DFT results

Q: What does r2SCAN give for Hf substituting for Ti (Hf<sub>Ti</sub>) (next to 8 Ru) in Ti<sub>4</sub>MoRu<sub>3</sub> in P4/mmm (1 in 16)?
A: The N(E) within ~0.4 eV of E<sub>F</sub> is 0.548 states/eV per atom.

Q: What does HSE12s give for NbMoW<sub>6</sub> in Pmmm?
A: The N(E) within ~0.4 eV of E<sub>F</sub> is 0.347 states/eV per atom.

Q: What does HSE12s give for Fe<sub>5</sub>Co<sub>2</sub>Ni in Pm?
A: The N(E) within ~0.4 eV of E<sub>F</sub> is 0.286 states/eV per atom, the spin polarization P close to the Fermi level is -22.41 % and the largest local magnetic moment (spin contribution) is 3.263 μB.

Task: estimate the r²SCAN+rVV10 result for Sc substituting for Ti (Sc<sub>Ti</sub>) in TiVFeCo in F-43m (1 in 8) (remark: doubtful).
Answer: N(E) within ~0.4 eV of E<sub>F</sub> 0.757 states/eV per atom, spin polarization P close to the Fermi level 48.36 %, total magnetization of the cell 12.92 μB and largest local magnetic moment (spin contribution) 1.648 μB

Task: estimate the HSE06 result for a neutral Ni vacancy (V<sub>Ni</sub>) (site 2 of 3) in Co<sub>5</sub>Ni<sub>3</sub>Si<sub>4</sub> in Pm (24-atom cell).
Answer: N(E) within ~0.4 eV of E<sub>F</sub> 0.382 states/eV per atom

Task: estimate the HSE06 result for Hf substituting for Ti (site 1 of 2) in Ti2VMoC4 in R3m (1 in 8) (remark: doubtful: the cells may differ in a second way, such as a distortion that only some of them made, so their differences needn't come from the stated change).
Answer: N(E) within ~0.4 eV of E<sub>F</sub> 0.231 states/eV per atom

Q: What does PBEsol give for Ni substituting for Co (Ni<sub>Co</sub>) in ScZrRuCo in F-43m (1 in 8)?
A: The N(E) within ~0.4 eV of E<sub>F</sub> is 0.540 states/eV per atom, the spin polarization P close to the Fermi level is 9.67 %, the total magnetization of the cell is 1.681 μB and the largest local magnetic moment (spin contribution) is 0.347 μB.

Q: What does LDA give for Ni<sub>7</sub>Al<sub>3</sub> in C2/m?
A: The N(E) within ~0.4 eV of E<sub>F</sub> is 0.757 states/eV per atom.

Q: What does r2SCAN give for Cu substituting for Au in AuAg2 in Fddd (1 in 8)?
A: The N(E) within ~0.4 eV of E<sub>F</sub> is 0.273 states/eV per atom.

Task: estimate the r²SCAN+rVV10 result for a neutral Sc vacancy (V<sub>Sc</sub>) in Sc<sub>2</sub>PdCu in Fm-3m (32-atom cell).
Answer: N(E) within ~0.4 eV of E<sub>F</sub> 0.657 states/eV per atom

Task: estimate the r2SCAN result for ScRh2Si in I4/mmm.
Answer: N(E) within ~0.4 eV of E<sub>F</sub> 0.311 states/eV per atom

Q: What does r2SCAN give for Hf substituting for Nb (Hf<sub>Nb</sub>) in eta-carbide Nb<sub>3</sub>Cr<sub>3</sub>C (1 in 12) (remark: doubtful: the average over energy may be far from the value at the Fermi level itself, and can even change the other way)?
A: The N(E) within ~0.4 eV of E<sub>F</sub> is 0.681 states/eV per atom.

Task: estimate the rev-vdW-DF2 result for B2 PdIn.
Answer: N(E) within ~0.4 eV of E<sub>F</sub> 0.348 states/eV per atom

Task: estimate the HSE06 result for a neutral Se vacancy (V<sub>Se</sub>) (site 1 of 5) in ZrPt<sub>3</sub>Se<sub>5</sub>Te<sub>3</sub> in P3m1 (36-atom cell).
Answer: N(E) within ~0.4 eV of E<sub>F</sub> 0.264 states/eV per atom

Q: What does r²SCAN+SOC give for Y8As3PS3 in R-3m?
A: The N(E) within ~0.4 eV of E<sub>F</sub> is 0.353 states/eV per atom.

Task: estimate the r2SCAN result for a neutral Ag vacancy (V<sub>Ag</sub>) (next to 8 Ag, 2 Al and 2 Cu) in Ag<sub>6</sub>Cu<sub>5</sub>Al in Amm2 (36-atom cell).
Answer: N(E) within ~0.4 eV of E<sub>F</sub> 0.301 states/eV per atom